Computed values

## AgCSO3F3 (space group R3)
r2SCAN results
magnetic moment: 0.0 Bohr magnetons per atom

## KFeF4 (space group Cmc21)
r2SCAN results
magnetic moment: 0.0 Bohr magnetons per atom

## Ba2GeTcO6 (space group Cmmm)
r2SCAN+rVV10 results
magnetic moment: 0.0 Bohr magnetons per atom

## NaInPo2 (space group I-42d)
PBE results
magnetic moment: 0.0 Bohr magnetons per atom

## Rb3Pt3Sb2 (space group R-3m)
r2SCAN+rVV10 results
magnetic moment: 0.0 Bohr magnetons per atom

## full-Heusler GdPd2Sn
PBE results
magnetic moment: 0.0 Bohr magnetons per atom

## C9N3Cl3 (space group C2)
r2SCAN+D4 results
magnetic moment: 0.0 Bohr magnetons per atom

## NaCr2O4 (space group P-3)
r2SCAN results
magnetic moment: 0.7 Bohr magnetons per atom

## Li2ZnS2 (space group P-4m2)
r2SCAN+rVV10 results
magnetic moment: 0.0 Bohr magnetons per atom

## Pd4S (space group P-421c)
r2SCAN results
magnetic moment: 0.0 Bohr magnetons per atom

## NiPtO2 (space group R-3m)
r2SCAN results
magnetic moment: 0.3 Bohr magnetons per atom

## Mn2TiRuO6 (space group R3)
HSE06 results
magnetic moment: 0.8 Bohr magnetons per atom